Computed values

rhombohedral YUO4 (space group R-3m) by r2SCAN+U -> avg. Bader vol. (Y) 12.1 Å³, avg. Bader vol. (U) 14.5 Å³, avg. Bader vol. (O) 12.6 Å³
tetragonal TaPd5Ag2 (space group I4/mmm) by r²SCAN -> unscreened Drude plasma energy 3.70 eV, minimum principal-axis bare plasma energy ħω_p,min 3.51 eV, lowest volume plasmon energy Ep 8.94 eV, solar absorptance of an opaque sample 40 %, luminous transmittance of a 10 nm thick film 12 %, width of the energy range where the principal components of Re ε differ in sign 0.00 eV
monoclinic Mg3Pd2Ga4 (space group C2/m) by r²SCAN -> modulus of rigidity 32.6 GPa, Young modulus 87.0 GPa, negative ratio of transverse to axial strain 0.33, ρ_calc 6.18 g/cm^3, bulk modulus 84.4 GPa, universal anisotropy index A^U 1.5
LaAu6Al4 (space group P-6m2) by r²SCAN -> zz component of the La electric-field-gradient tensor in its principal axis system -7.13 ×10²¹ V/m², La-site field-gradient asymmetry parameter 0.00, La quadrupolar coupling constant CQ (absolute value) 35.5 MHz, highest nuclear quadrupole resonance frequency of lanthanum 7.61 MHz